Computed values

Task: estimate the SOGGA result for Fe3Co2Ni3 [P3m1] (remark: doubtful: it includes the strain energy of another functional's geometry).
Answer: heat of formation 0.04 eV atom⁻¹

Q: What does mBEEF give for MgY6Ru5 [Immm] (remark: doubtful: it includes the strain energy of another functional's geometry)?
A: The heat of formation is -0.30 eV atom⁻¹.

Task: estimate the DFT-LDA result for Sr₄Zn₃F₁₄ [P6̄2m, hexagonal] (remark: doubtful: it includes the strain energy of another functional's geometry).
Answer: heat of formation -3.56 eV atom⁻¹

Task: estimate the DFT (PBEsol) result for NbVIr6 [P-6m2].
Answer: heat of formation -0.55 eV atom⁻¹

Task: estimate the DFT (r2SCAN) result for Pt₃Cu₄ [R3m, rhombohedral].
Answer: heat of formation -0.09 eV atom⁻¹

Task: estimate the PET-OMAD-S (machine-learned potential) result for MoPt2SiGe2 [Pmc21].
Answer: heat of formation -0.52 eV atom⁻¹

Q: What does DFT (r2SCAN) give for Y₂VIrRh₂ [C2/m, monoclinic]?
A: The heat of formation is -0.82 eV atom⁻¹.

Q: What does optB86b-vdW give for Li₂HgSiSe₄ [I4̄2m, tetragonal] (remark: doubtful: it includes the strain energy of another functional's geometry)?
A: The heat of formation is -0.70 eV atom⁻¹.

Q: What does OFR2 give for Ba₃Sr₃Sn₂O₂ [R3̄m, rhombohedral]?
A: The heat of formation is -1.56 eV atom⁻¹.

Task: estimate the DFT (r2SCAN) result for Y₄SnSbSe₂ [P2/m, monoclinic].
Answer: heat of formation -1.61 eV atom⁻¹

Q: What does SevenNet-l3i5 (machine-learned potential) give for YbCr₂Si₂ [I4/mmm, tetragonal]?
A: The heat of formation is -0.31 eV atom⁻¹.

Task: estimate the hybrid DFT (HSE06) result for CuAgSb2S4 [Pmn21].
Answer: heat of formation -0.25 eV atom⁻¹

Q: What does DFT (PBEsol) give for BeGeAs2 [I-42d]?
A: The heat of formation is -0.16 eV atom⁻¹.

Q: What does hybrid DFT (HSE06) give for La₂Sc₂BiSb [I4mm, tetragonal] (remark: doubtful: it includes the strain energy of another functional's geometry)?
A: The heat of formation is -0.94 eV atom⁻¹.

Q: What does DFT-LDA give for CoPtNi₃ [R3m, rhombohedral] (remark: doubtful: it includes the strain energy of another functional's geometry)?
A: The heat of formation is 0.07 eV atom⁻¹.

Task: estimate the rMS-RPBEl result for Cr₃Rh₄ [I4/mmm, tetragonal] (remark: doubtful: it includes the strain energy of another functional's geometry).
Answer: heat of formation 0.05 eV atom⁻¹

Task: estimate the hybrid DFT (HSE06) result for Na2Pb2S3 [C2/m].
Answer: heat of formation -0.82 eV atom⁻¹

Task: estimate the DFT (r2SCAN) result for Co₂Ga₃ [P3̄m1, trigonal].
Answer: heat of formation -0.17 eV atom⁻¹

Q: What does DFT (PBEsol) give for BaSr2Cu3As3 [R32]?
A: The heat of formation is -0.78 eV atom⁻¹.

Q: What does r2SCAN+SOC give for VMo₄Ir₅ [P4/mmm, tetragonal] (remark: doubtful: it includes the strain energy of another functional's geometry)?
A: The heat of formation is -0.36 eV atom⁻¹.

Q: What does PET-MAD-S 1.6 (machine-learned potential) give for Ga₅Al₂N₅AsP [Cm, monoclinic]?
A: The heat of formation is -0.60 eV atom⁻¹.

Task: estimate the hybrid DFT (HSE06) result for BaCo₂Si₂ [I4/mmm, tetragonal] (remark: doubtful: it includes the strain energy of another functional's geometry).
Answer: heat of formation -0.27 eV atom⁻¹

Task: estimate the DFT-LDA result for alpha-manganous sulfate (remark: doubtful: it includes the strain energy of another functional's geometry).
Answer: heat of formation -1.69 eV atom⁻¹
In experiments on it, the formation enthalpy is -254.6 kcal/mol (298 K, evaluated from literature data).

Task: estimate the DFT (PBEsol) result for CoNi₃Al₃ [Imm2, orthorhombic].
Answer: heat of formation -0.36 eV atom⁻¹